Computed values

reaction Mo(CH2CHCH2)Cp(CO)2* + H* → Mo(CH2CHCH2)(CO)2* + CpH* on Mo(321) precovered with 10.8 H per nm², lateral cell area: 1.67 nm² by harmonic transition-state theory on RPBE//rev-vdW-DF2 (remark: an adsorbate's ring lies on the surface, and has nearly left its metal; the barrier may be too high, as the path starts above the reactants' lowest state; a lower path, on which other bonds change too, may exist; the barrier may be too low, as DFT didn't follow the whole path; DFT didn't follow the whole path; may be too fast, as any rise to the separated fragments isn't counted) → log10 of the forward rate constant in s⁻¹ (200 °C, per site at unit coverages) -1.4, log10 of the forward rate constant in s⁻¹ (300 °C, per site at unit coverages) 1.3, log10 of the forward rate constant in s⁻¹ (400 °C, per site at unit coverages) 3.2
surface reaction (CH3)2NNH2_ads → N(CH3)2_ads + NH2_ads on Ir(111) with a Cl precoverage of 7.8 × 10¹⁴ atoms/cm², lateral cell area: 1.03 nm² by harmonic transition-state theory on r2SCAN+rVV10//rev-vdW-DF2 (remark: the same calculation in rev-vdW-DF2 missed its lab check on clean surfaces' barriers; the barrier may be too high, as the path starts above the reactants' lowest state; the saddle has no imaginary mode on a rigid slab; the layer rearranges into a higher form than its reference, and a lower one may exist; the search may have missed a lower arrangement of the layer; may be too fast, as any rise to the separated fragments isn't counted) → log10 of the forward rate constant in s⁻¹ (200 °C) -3.6, log10 of the forward rate constant in s⁻¹ (300 °C) -0.6, log10 of the forward rate constant in s⁻¹ (400 °C) 1.6
anion-doped polar o-Hf0.5Zr0.5O2 with 1.56% of the anion sites occupied by C and 1.56% of the O sites vacant as charge compensation, fully relaxed, single Hf16Zr16CO62 SQS by hybrid DFT (HSE06) → mean static permittivity (at fixed strain) 24.3, static permittivity along the long axis a (at fixed strain) 19.8, static permittivity along b (at fixed strain) 26.4, static permittivity along the polar axis c (at fixed strain) 26.8
Si, tellurium-germanium pair (TeSi–GeSi), total magnetic moment 0 μB for q = +2 and 1 μB for q = +1 by DFT (r2SCAN) → mass-weighted displacement ΔQ between the charge states (+2/+1) 0.42 amu^½ Å, largest displacement of an atom between the charge states (+2/+1) 0.03 Å
α-Al2O3, hydrogen-lanthanum pair (H(i)–La(Al)), charge 0, spin 1/2, about C1 symmetry, nucleus: O with 3 Al at 1.86 to 1.92 Å, 1 H at 2.01 Å and 1 La at 2.49 Å, 2.01 Å from the atom with the most spin by r2SCAN on HSE06 geometries (remark: this charge is never the stable one; in a test radical the isotropic part was over 25% off the all-electron value) → isotropic ¹⁷O hyperfine coupling a -54.9 MHz, axial ¹⁷O hyperfine coupling b (A∥ = a + 2b) -14.0 MHz
amorphous In-Ga-Zn oxide (In:Ga:Zn = 2:3:1), H atom (neighbours In at 1.97 Å (which has 3 O), In at 2.07 Å (5 O); nearest O at 2.40 and 2.69 Å) at an O vacancy with one H 2.3 Å away (charge 0; as H on metal; the missing O was bonded to 2 In and 1 Ga; the metals nearest to the vacant site are Ga at 1.7 Å, In at 1.8 Å, In at 2.5 Å, Ga at 2.9 Å and Zn at 3.1 Å) by LAK on r2SCAN geometries (remark: not checked against measurements; a learned potential made the glass; this form is never the stable one in HSE06) → isotropic ¹H hyperfine coupling 340 MHz, principal ¹H hyperfine value (smallest in size) 335 MHz, principal ¹H hyperfine value (middle in size) 336 MHz, principal ¹H hyperfine value (largest in size) 348 MHz
(101) face of alpha-cristobalite SiO2 carrying 4.9 hydroxyls per square nanometre as single silanols, O atom (in C4H12NO3Si; bonded to 2 O) of the adsorbed product of the step O-SiMe2(NMe2)* + O3 → O-SiMe(NMe2)(OOOMe)* (earlier: SiMe2(NMe2)2 binds at O-H and loses NMe2 as HNMe2), θ = 0.61 nm⁻² by r2SCAN ΔSCF on r2SCAN+rVV10 geometries (remark: not checked against measurements; the product may have lower forms) → initial-state part of the O 1s shift (relative to O bonded to 2 O in gaseous O3) -4.83 eV
HCOOH* → COOH* + H* step on the (0001) facet of Ru precovered with 0.6 p-cymene per nm², 1.59 nm² cell, cymene: p-cymene by harmonic transition-state theory on rev-vdW-DF2 (remark: this method missed its lab check on clean surfaces' barriers; any barrier to entering the layer is left out) → log10 of the reaction probability per collision from the gas (300 °C, if the layer doesn't block it) 0.0
bare Ge(100) slab with p(2×2) dimer buckling, C atom (bonded to 2 F and C, and to Ge of the surface; C-F 1.36 to 1.37 Å, C-C 1.50 Å, C-surface Ge 2.03 Å) of intact adsorbed hexafluorobutadiene, θ = 0.78 nm⁻² by PBEsol ΔSCF on r2SCAN+rVV10 geometries (remark: not checked against measurements) → core-level C 1s binding-energy shift (relative to C bonded to 2 F and C in gaseous C4F6) -2.58 eV
reaction Cu(P(CH3)3)(Cp)* → Cu(cyclo[CCHCHCHCH])(P(CH3)3)* + H* on Al/Cu-terminated θ-CuAl2(101) by harmonic transition-state theory on rev-vdW-DF2 (remark: this method missed its lab check on barriers) → log10 of the backward rate constant in s⁻¹ (300 °C, per site at unit coverages) 1.7, log10 of the reaction probability per collision from the gas (300 °C) -0.1
gas-phase dissociation BCpMe2 → BCpMe + CH3 by ωB97M-V//ωB97X-D3(BJ) (remark: not checked against measurements) → bond dissociation energy at 0 K 4.08 eV
gaseous Zn(NCO)2, name: bis(isocyanato)zinc by binary-encounter-Bethe (BEB) theory on G0W0 levels//ωB97X-D3(BJ) (remark: not checked against measurements) → total electron-impact ionization cross section at 12 eV 0.169 Å², total electron-impact ionization cross section at 15 eV 0.994 Å², total electron-impact ionization cross section at 20 eV 2.97 Å², total electron-impact ionization cross section at 30 eV 6.46 Å², total electron-impact ionization cross section at 50 eV 10.0 Å², total electron-impact ionization cross section at 70 eV 11.3 Å²
Re–Ir pair (neutral atoms, isolated), lowest state found, referenced to the free atoms by scalar-relativistic Hartree-Fock (remark: not checked against measurements; lacks spin-orbit coupling, which matters here) → interaction energy (1.1 Å apart) 180.5 eV, interaction energy (1.2 Å apart) 110.9 eV, interaction energy (1.3 Å apart) 68.36 eV, interaction energy (1.4 Å apart) 42.19 eV, interaction energy (1.5 Å apart) 26.11 eV, interaction energy (1.6 Å apart) 16.41 eV
clean GaAs(110) surface, surface Ga atom (bonded to 3 As, and to Cl of the adsorbate; 0.2 Å below the adsorbate-free surface's top heavy atom) beside reacted SiHCl3 (split into Cl2HSi (on As) and Cl (on Ga)), θ = 0.74 nm⁻² by r2SCAN+rVV10 (remark: other products may be lower) → shortest bond length Ga-As 2.42 Å, longest bond length Ga-As 2.56 Å, bond length Ga-Cl (to the adsorbate) 2.18 Å
ZrO2 in the tetragonal P42/nmc structure with Tb replacing 12.5% of the cations, charge-balanced by vacancies on 3.12% of the O sites, fully relaxed, single Zr28Tb4O62 SQS by r2SCAN+rVV10 → mean Born effective charge of Tb 4.04 e, mean Born effective charge of Zr 5.39 e, mean Born effective charge of O -2.70 e
InGaZnO4 (amorphous, 6.9 surface OH per nm²), C atom (in C12H29N3Ta; bonded to 3 H and C; one of 7 alike) of the adsorbed product of the step O-H* + Ta(NtBu)(NEt2)3 → O-Ta(NtBu)(NEt2)2* + HNEt2, θ = 0.86 nm⁻² by PBEsol ΔSCF on r2SCAN+rVV10 geometries (remark: not checked against measurements; one small patch, and a learned potential made the glass; the surface is metastable, as it has a lower form; the product may have lower forms) → core-level C 1s binding-energy shift (relative to C bonded to 3 H and C in gaseous Ta(NtBu)(NEt2)3, C-C 1.53 Å) -0.51 eV
gaseous Ge(CF3), name: (trifluoromethyl)germanium by binary-encounter-Bethe (BEB) theory on Hartree-Fock orbitals with an ωB97M-V threshold (remark: this method missed its lab check) → peak total electron-impact ionization cross section 7.45 Å²
Co substituting for Zr in free-standing monolayer 1T-ZrS2 by rev-vdW-DF2 (remark: such values missed their lab check) → transition level above valence band (0/-1) 0.25 eV, transition level below conduction band (0/-1) 0.89 eV, transition level relative to the vacuum level (0/-1) -6.35 eV, transition level above valence band (-1/-2) 1.96 eV, transition level below conduction band (-1/-2) -0.82 eV, transition level relative to the vacuum level (-1/-2) -4.64 eV
HfO2 (Pca21), hydrogen-tantalum pair (H(i)–Ta(Hf)), charge -1, spin 1/2, about C1 symmetry, nucleus: O with 3 Hf at 2.08 to 2.45 Å, 1 H at 2.09 Å and 1 Ta at 2.20 Å, 2.2 Å from the atom with the most spin by r2SCAN on HSE06 geometries (remark: the electron may be partly the host's own) → quadrupole coupling eQVzz/h of ¹⁷O -1.58 MHz, net spin on the atom (in its Voronoi cell) 0.041 electrons
cleavage of the Si–N bond in the cluster model Si(SiH3)3–NHSiH3 of silicon-rich nitride by the anion HF2⁻ in water, explicit solvation by 3 further H2O, 1 mol dm⁻³ etchant, by an associative mechanism by LC-ωPBE-D3(BJ)/SMD//B3LYP-D4 (remark: this method missed its lab check; ωB97M-V's Si-N barriers are far below those from measured etch rates) → Gibbs energy barrier at 25 °C (largest rise from the reactants or any minimum reached first) 48.0 kJ/mol, log10 of the Eyring rate per bond in s⁻¹ (25 °C, 1 mol/L of etchant) 4.4
(111) face of bare rhodium, ordered monolayer of the phosphonic acid C12H11O3P (R-PO(OH)2 → RPO3H* + ½ H2, R = biphenyl-4-yl), grafting density 4.6 molecules/nm², 2 per simulation cell by rev-vdW-DF2 (remark: this kind of calculation missed its lab check) → monolayer thickness (from the uncoated surface's top atom to the molecules', not counting H) 11.3 Å
the gas-phase dissociative ionization e⁻ + Co(EtCp)H → Co(EtCp) + H⁺ + 2 e⁻ by CCSD(T)//ωB97X-D3(BJ) (remark: not checked against measurements) → thermochemical threshold energy at 0 K 16.59 eV
amorphous oxide with a metal composition of In:Ga:Zn = 5:1:6, O atom (bonded to 3 In and 1 Zn; 3.23 Å from the defect) at an O vacancy holding one H (charge -1; as H on metal; the missing O was bonded to 4 Zn; nearest metals Zn at 1.8 Å, Zn at 1.9 Å, Zn at 2.1 Å, Zn at 2.1 Å and Ga at 3.5 Å) by DFT (r2SCAN) (remark: such values missed their lab check; a learned potential made the glass; it may ionize in a larger cell; metals trap two of the electrons, and in HSE06 such forms are almost never as stable as charge +1; the sign means little, as η is near 1) → quadrupole coupling C_Q of ¹⁷O 1.51 MHz, field-gradient asymmetry η 0.91
gas-phase conversion of Ta(CH3)Cl2F2 to TaCl2F3 via protonolysis by HF with release of CH4 by ωB97M-V//ωB97X-D3(BJ) (remark: this method missed its lab check on transition metals' reaction enthalpies) → reaction enthalpy at 298 K -161.4 kJ/mol, Gibbs energy of reaction at 100 °C and 1 bar -154.6 kJ/mol, Gibbs energy of reaction at 200 °C and 1 bar -152.8 kJ/mol, Gibbs energy of reaction at 300 °C and 1 bar -150.8 kJ/mol, Gibbs energy of reaction at 400 °C and 1 bar -148.6 kJ/mol
Si2Ti (Fddd), iridium interstitial (Ir(i)) by DFT (r2SCAN) → Bader charge of Ir -3.13 e, magnetic moment of Ir 0 μB, relaxation volume 27.4 Å³, shortest Ir-Si distance 2.22 Å, shortest Ir-Ti distance 2.62 Å
ScAl7N8 (Cm), Gd on Sc's site, an ordered alloy by DFT (r2SCAN) → distance from the Gd atom to its nearest neighbour, N (charge +1) 2.15 Å, displacement of the Gd atom from the lattice site (charge +1) 0.16 Å
GaN, scandium-lithium pair (ScGa–LiGa), charge 0, spin 1, about Cs symmetry, nucleus: N with 2 Ga at 1.89 Å, 1 Li at 1.94 Å and 1 Sc at 2.02 Å, 3.29 Å from the atom with the most spin by r2SCAN on HSE06 geometries (remark: in a test radical the isotropic part was over 25% off the all-electron value) → isotropic ¹⁴N hyperfine coupling a 5.45 MHz, axial ¹⁴N hyperfine coupling b (A∥ = a + 2b) 2.89 MHz
aqueous cleavage of the In-O bond of In(OH)2(H2O)-OGa(OH)2(H2O) (a cluster model of an oxide of In, Ga, Zn or Sn, such as IGZO or ITO) by HF with H3O⁺, 3 more waters included explicitly, 1 mol dm⁻³ etchant with its components already associated, metal first takes up the new ligand by ωB97M-V/SMD//B3LYP-D4 (remark: this method missed its lab check; the change with temperature is unreliable; the metal has fewer neighbors than in many solids, so may react far more easily than its film; the metal may hold too few waters; ωB97M-V's barriers on metals are below measured ones; forms with a further bridge, which can be much lower, were left out) → Gibbs energy barrier at 80 °C (largest rise from the reactants or any minimum reached first) 45.6 kJ/mol, log10 of the Eyring rate per bond in s⁻¹ (80 °C, 1 mol/L of preassociated etchant) 6.1
pristine TiN(100), ordered monolayer of the thiol C7H8S (R-SH → RS* + ½ H2, R = benzyl), grafting density 3.74 molecules/nm², 1 per simulation cell by rev-vdW-DF2 (remark: this kind of calculation missed its lab check) → monolayer thickness (from the uncoated surface's top atom to the molecules', not counting H) 6.2 Å
Si vacancy containing 3 H atoms close to the interface between Si2N2O and the underlying Si(001), 3.5 Å from interface 1 on the Si side by hybrid DFT (HSE06) (remark: one site in one model) → net spin moment (charge state +2) 1 μB, largest Hirshfeld spin of one atom, on Si (charge state +2) 0.51 μB
AlSb (F-43m) with Si replacing 3.12% of the Sb atoms (5.4×10²⁰ cm⁻³), without spin-orbit coupling, r2SCAN+rVV10 cell size and shape kept as before doping, periodically spaced neutral dopants by LAK on r2SCAN geometries (remark: not checked against measurements) → dopant scattering potential for holes (rms matrix element times cell volume, between states 0.51 Å⁻¹ apart and 0.21 eV from the band edge) 29 eV Å³
ZnTe (F-43m) with Al replacing 3.12% of the Zn atoms (5.6×10²⁰ cm⁻³), without spin-orbit coupling, r2SCAN+rVV10 cell size and shape kept as before doping, periodically spaced neutral dopants by TASK on r2SCAN geometries (remark: the same calculation in HSE06 missed its lab check) → calculated change in the band gap (undoped host with as many electrons in jellium) -0.024 eV